Computed values

## Y₂Se₅ (Cmcm)
r²SCAN+rVV10 results
ω_p: 6.21 eV
Fermi-surface rms average of v_F: 15.3 ×10⁵ m/s
ρ_0 × λ: 19.5 ×10⁻¹⁶ Ω m²
minimum plasma frequency: 0.12 eV
highest plasma frequency ω_p in any direction: 7.66 eV
resistivity × MFP along the best axis: 12.9 ×10⁻¹⁶ Ω m²

## Ni₃MgLa₂Ge₄ (P4̄m2)
r2SCAN results
ω_p: 4.15 eV
Fermi-surface rms average of v_F: 5.16 ×10⁵ m/s
ρ_0 × λ: 15.1 ×10⁻¹⁶ Ω m²
minimum plasma frequency: 2.71 eV
highest plasma frequency ω_p in any direction: 4.71 eV
resistivity × MFP along the best axis: 11.8 ×10⁻¹⁶ Ω m²

## Au₃Ag₅ (I4̄m2)
r2SCAN results
ω_p: 7.95 eV
Fermi-surface rms average of v_F: 13.0 ×10⁵ m/s
ρ_0 × λ: 10.6 ×10⁻¹⁶ Ω m²
minimum plasma frequency: 7.73 eV
highest plasma frequency ω_p in any direction: 8.38 eV
resistivity × MFP along the best axis: 9.48 ×10⁻¹⁶ Ω m²

## Ni3RhTe8 (C2/m)
r²SCAN+rVV10 results
ω_p: 3.56 eV
Fermi-surface rms average of v_F: 5.08 ×10⁵ m/s
ρ_0 × λ: 22.0 ×10⁻¹⁶ Ω m²
minimum plasma frequency: 3.14 eV
highest plasma frequency ω_p in any direction: 3.91 eV
resistivity × MFP along the best axis: 19.5 ×10⁻¹⁶ Ω m²